Task: estimate the r2SCAN meta-GGA result for hydrogen interstitial near the interface between orthorhombic Hf₀.₅Zr₀.₅O₂(100) and amorphous SiO₂ (distance to interface 1 = 6.4 Å, in a-SiO₂, CN(O) = 1 at q = +1, CN(Si) = 1 at q = -1) (remark: one site in one model; a metastable level in HSE06; the H stays a proton, with its electrons on the stack's own atoms; the same calculation in HSE06 missed its lab check).
Answer: trap energy above the o-Hf₀.₅Zr₀.₅O₂ valence band maximum, +1/0 transition 3.86 eV